Simulation summary

According to PBE+D3(BJ), a 2D slab of W2MoS6 in Cm (2L) (remark: doubtful) has an electron affinity of 4.04 eV. According to DFT-PBEsol, a 2D slab of ordered CrI2.5Br0.5 (remark: doubtful) has an electron affinity of 4.35 eV. According to DFT-r2SCAN, the (100) facet of Sr2TiSnO6 in P4/mbm (5.7 Å thick film) has an electron affinity of 2.57 eV. According to r²SCAN+rVV10, a 2D slab of CdI2-type hafnium diselenide (4L) has an electron affinity of 5.04 eV. According to DFT (LDA), a 2D slab of silver nitrite in Imm2 (3L) has an electron affinity of 6.32 eV. According to PBE0@PBE, the (11-20) surface of Ga2PAs in P3m1 (3.9 Å film) has an electron affinity of 3.14 eV. At the LAK level, the (010) surface of MgCdZn2Te4 in Cm (11.0 Å film) shows an electron affinity of 3.18 eV. According to DFT-PBE, the (010) facet of TiGeO4 in Cmmm (6.5 Å thick film) has an electron affinity of 5.99 eV.